formula & symmetry & functional & E$_{form}$ [eV atom⁻¹] \\
\hline
Mn$_{3}$Co & Fm-3m & PET-OMat-S (machine-learned potential) & -0.02 \\